We ran DFT-PBEsol on the (001) facet of NiNbO₄ in C2/m (film 6.1 angstroms in thickness) and found that its electron work function is 6.3 eV.
When the (001) facet of Pd₆Au₃In₂Sb in Immm (film 12.9 angstroms in thickness) is calculated with DFT-r2SCAN, the electron work function is 4.8 eV.
We ran DFT-r2SCAN on the (10-10) facet of Sc₃Ru₃BP₂ in P-62m (film 5.6 angstroms in thickness) and found that its electron work function is 3.6 eV.
We ran DFT-r2SCAN on the (101) surface of PtAuSn4 in P4/mmm (15.2 Å film) and found that its electron work function is 4.2 eV.
When the (11-20) facet of K₂MgCoH₆ in P-3m1 (film 11.5 angstroms in thickness) is calculated with DFT-r2SCAN, the electron work function is 2.6 eV.
When a slab model of the (110) surface of LaScAgGa (approximately 13 Å thick, with In on the outermost Ga sites) is calculated with DFT-HSE06, the electron work function is 3.2 eV.
When an Ag_Cd center in a sheet of cadmium iodide (1 out of 12) is calculated with DFT-r2SCAN, the electron work function is 6.3 eV.
When the (100) surface of Sc2Al3Ge2 in C2/m (4.8 Å film) is calculated with HISS, the electron work function is 4.1 eV.
We ran DFT-r2SCAN on a slab model of the (10-10) surface of CsMo₃Te₃ (approximately 9 Å thick, with K on the outermost Cs sites) (remark: doubtful) and found that its electron work function is 3.3 eV.
We ran DFT-PBEsol on the (11-20) surface of BaNiGe2 in R-3m (6.1 Å film) and found that its electron work function is 3.1 eV.
When the (110) facet of TiPdNiSn in F-43m (film 11.0 angstroms in thickness) is calculated with WC, the electron work function is 4.2 eV.
When the (100) facet of Sc₂CoSi₂ in P4/mbm (film 12.2 angstroms in thickness) is calculated with DFT-r2SCAN, the electron work function is 3.5 eV.